Computed values

r2SCAN run on O4 Pr1 Sb1 (P21/c) finished: effective hole mass parallel to b = 2.8 m0, hole mass along an axis tilted 20° from [10−1] = 5.9 m0, hole mass along an axis tilted 28° from [101] = 9.4 m0
r2SCAN run on Au4 La1 Mg1 Y2 (R-3m) finished: avg. Bader vol. (La) = 22.5 Å^3, avg. Bader vol. (Y) = 15.7 Å^3, avg. Bader vol. (Mg) = 6.7 Å^3, avg. Bader vol. (Au) = 31.2 Å^3
r2SCAN run on Nb2O5 (P-1) finished: effective electron mass in the a direction = 0.77 m0, m_e* at 18° from [1−1−1] = 7.3 m0, m_e* at 13° from [01−1] = 10 m0 [measured: Nb2O5 (phase not stated): electron mass = 3 m_e (density-of-states)]
r2SCAN run on NbSBr (F-43m) finished: μ_0M = 0.084 T
r2SCAN+rVV10 run on Rb3SbO3Se (R3c) finished: avg. Bader vol. (Rb) = 28.2 Å^3, avg. Bader vol. (Sb) = 15.7 Å^3, avg. Bader vol. (O) = 21.3 Å^3, avg. Bader vol. (Se) = 39.6 Å^3
r2SCAN run on Ca2Pt3Si (P63/mmc) finished: maximum ρλ over the transport axes = 37.0 ×10⁻¹⁶ Ω m²
r2SCAN run on La3BiO6 (R-3) finished: average QTAIM charge of La = 2.12 e, average QTAIM charge of Bi = 1.86 e, average QTAIM charge of O = -1.37 e
r2SCAN run on Au3 Mg2 Sn1 Y3 (Amm2) finished: avg. Bader vol. (Y) = 16.7 Å^3, avg. Bader vol. (Mg) = 7.2 Å^3, avg. Bader vol. (Au) = 37.1 Å^3, avg. Bader vol. (Sn) = 28.5 Å^3